Calculated properties

formula, space group, method, remark, result
amorphous SiO₂/HfO₂ stack with an oxide layer whose cations are 75% aluminum and 25% lutetium, -, r2SCAN, a learned potential made the glass, ΔVT -0.041 V; extra thickness 2.08 angstrom; energy per cation relative to the crystalline oxide 0.330 eV
monolayer PtSTe stacked on monolayer HfS₃, -, r²SCAN+rVV10 with HSE06 band edges, this method failed a lab check: barrier for holes, ΔEv (HfS₃ relative to PtSTe) -1.54 eV
I4/mcm Pt3Ge(112) on I-42d ZnGeAs2(110), -, r²SCAN+rVV10, -, shortest distance across the interface 2.36 angstrom; interface dipole Δ 0.435 eV
TaGe2 on Si(111), -, r²SCAN with HSE06 band edges, -, electron injection barrier 0.537 eV; hole injection barrier 0.582 eV
rhombohedral CuInO₂(011̄2) deposited on trigonal HfS₂(0001), -, r²SCAN+rVV10, -, interfacial work of separation 0.482 J/m²; shortest distance across the interface 2.84 angstrom; interface dipole Δ -0.520 eV
cubic YbHg(100)/tetragonal SrMoO₄(001) interface, -, r²SCAN+rVV10 with HSE06 band edges, this method failed a lab check: a barrier's change between two metals on one substrate, electron injection barrier 0.425 eV; hole injection barrier 4.76 eV
monoclinic Li₃TaO₄(001) on top of cubic BaZrO₃(100), -, r²SCAN+rVV10 with HSE06 band edges, -, ΔEv (Li₃TaO₄ relative to BaZrO₃) -0.527 eV; ΔEc (Li₃TaO₄ relative to BaZrO₃) 0.951 eV
monolayer PtSeS stacked on monolayer MoSeS, -, HSE06 with r²SCAN's spin-orbit shift, -, computed band gap of MoSeS 1.94 eV; computed band gap of PtSeS 2.11 eV
monoclinic Cu₂GeS₃(010) deposited on spinel MgSc₂S₄(110), -, r²SCAN+rVV10, -, shortest distance across the interface 2.22 angstrom
orthorhombic PbCl₂(001) deposited on orthorhombic BaCl₂(001), -, r²SCAN+rVV10, -, interfacial work of separation 0.689 J/m²; shortest distance across the interface 2.99 angstrom; interface dipole Δ 0.0375 eV
rhombohedral AgInO₂(011̄2) deposited on cubic CsH(100), -, r²SCAN+rVV10, -, interfacial work of separation 0.837 J/m²; shortest distance across the interface 1.88 angstrom; interface dipole Δ 2.61 eV
AlV on amorphous Al2O3, -, r2SCAN, a learned potential made the glass; this method failed a lab check: effective work function on HfO₂, effective workfunction Φ_eff 3.73 eV
orthorhombic PbZrO₃(001) on top of cubic Ge(110), -, r²SCAN+rVV10 with HSE06 band edges, -, ΔEv (PbZrO₃ relative to Ge) -2.53 eV; ΔEc (PbZrO₃ relative to Ge) 0.331 eV
fcc Au(100)/orthorhombic Na₃AgO₂(110) interface, -, r²SCAN+rVV10 with HSE06 band edges, this method failed a lab check: a barrier's change between two metals on one substrate, electron injection barrier 1.76 eV; hole injection barrier 0.538 eV
Fm-3m MgO(100) on I41/a ZrGeO4(001), -, r²SCAN+rVV10 with HSE06 band edges, -, ΔEv (MgO relative to ZrGeO₄) 0.757 eV; ΔEc (MgO relative to ZrGeO₄) 1.63 eV
MnHfGe, No. 189, r2SCAN, -, maximum atomic magnetic moment μ_max 3.35 Bohr magnetons; saturation magnetic polarisation Js 0.66 T; abs((N_↑ − N_↓)/(N_↑ + N_↓)) at EF 2 %; ferromagnetic stabilization energy relative to the lowest competing magnetic order 84 meV per magnetic atom
orthorhombic Nb₂B₃(111) deposited on cubic TaN(100), -, r²SCAN+rVV10, -, interfacial work of separation 3.20 J/m²; shortest distance across the interface 2.11 angstrom; work function difference (Nb₂B₃ minus TaN) 1.27 eV
tetragonal Ba₂ZrO₄(001) on top of cubic Si(100), -, r²SCAN+rVV10 with HSE06 band edges, -, ΔEv (Ba₂ZrO₄ relative to Si) -3.33 eV; ΔEc (Ba₂ZrO₄ relative to Si) 0.166 eV
tetragonal TaTe₄(100)/rhombohedral SrCN₂(011̄2) interface, -, r²SCAN+rVV10 with HSE06 band edges, this method failed a lab check: a barrier's change between two metals on one substrate, electron injection barrier 3.37 eV; hole injection barrier 1.04 eV
γ-Bi₂MoO₆(100) on top of cubic MgAl₂O₄(110), -, r²SCAN+rVV10 with HSE06 band edges, -, ΔEv (Bi₂MoO₆ relative to MgAl₂O₄) 0.599 eV; ΔEc (Bi₂MoO₆ relative to MgAl₂O₄) -3.63 eV
R-3c Ga2O3(0001) on Fm-3m GeTe(111), -, r²SCAN+rVV10 with HSE06 band edges, -, ΔEv (Ga₂O₃ relative to GeTe) -4.02 eV; ΔEc (Ga₂O₃ relative to GeTe) 0.333 eV
Ir(111) on Sb2O3(100) (valentinite structure), -, r²SCAN+rVV10, -, interface spacing 2.40 angstrom
GaAs0.6875Sb0.3125/AlAs0.375Sb0.625 on In0.9375Al0.0625P(001), -, HSE06 + SOC, -, ΔEc (AlAs₀.₃₇₅Sb₀.₆₂₅ relative to GaAs₀.₆₈₇₅Sb₀.₃₁₂₅) 0.478 eV; ΔEv (GaAs₀.₆₈₇₅Sb₀.₃₁₂₅ relative to AlAs₀.₃₇₅Sb₀.₆₂₅) 0.207 eV; computed band gap of GaAs₀.₆₈₇₅Sb₀.₃₁₂₅ 0.684 eV; computed band gap of AlAs₀.₃₇₅Sb₀.₆₂₅ 1.37 eV
Al(001) on AlF3(11−20) (rhombohedral trifluoride structure), -, r²SCAN+rVV10 with HSE06 band edges, -, electron injection barrier 1.20 eV
Pnma MgB4(001) on Fdd2 PdF4(010), -, r²SCAN+rVV10, -, shortest distance across the interface 1.40 angstrom
Al0.75Ga0.25Sb/Al0.75Ga0.25P0.3125Sb0.6875 on InAs0.375P0.625(001), -, HSE06 + SOC, -, ΔEc (Al₀.₇₅Ga₀.₂₅P₀.₃₁₂₅Sb₀.₆₈₇₅ relative to Al₀.₇₅Ga₀.₂₅Sb) -0.124 eV; ΔEv (Al₀.₇₅Ga₀.₂₅Sb relative to Al₀.₇₅Ga₀.₂₅P₀.₃₁₂₅Sb₀.₆₈₇₅) 0.300 eV; computed band gap of Al₀.₇₅Ga₀.₂₅Sb 1.11 eV; computed band gap of Al₀.₇₅Ga₀.₂₅P₀.₃₁₂₅Sb₀.₆₈₇₅ 1.28 eV
Cmcm ZrSi2(010) on Pnnm InS(100), -, r²SCAN+rVV10, this method failed a lab check: work of separation, interfacial work of separation 0.972 J/m²
"Im-3m Na(110) on P6/mmm ZrB2(11-20), fit 3", -, r²SCAN+rVV10, -, interfacial work of separation 1.66 J/m²; shortest distance across the interface 2.73 angstrom; work function difference (Na minus ZrB₂) -1.22 eV
body-centered tetragonal In(001)/tetragonal AgIn₅Se₈(001) interface, -, r²SCAN+rVV10 with HSE06 band edges, this method failed a lab check: a barrier's change between two metals on one substrate, electron injection barrier -0.172 eV; hole injection barrier 1.35 eV
cubic K₂PtCl₆(100) deposited on monoclinic Ag₂SiS₃(001), -, r²SCAN+rVV10, -, interfacial work of separation 0.386 J/m²; shortest distance across the interface 2.77 angstrom; interface dipole Δ -1.65 eV
P63/m Ba4Ta2O9(10-12) on I4/mcm RbN3(101), -, r²SCAN+rVV10, -, interfacial work of separation 0.727 J/m²; shortest distance across the interface 2.65 angstrom; interface dipole Δ -0.481 eV
rhombohedral MoS₂(0001) on top of cubic SiGe(110), -, r²SCAN+rVV10 with HSE06 band edges, -, ΔEv (MoS₂ relative to SiGe) -0.399 eV; ΔEc (MoS₂ relative to SiGe) 0.00317 eV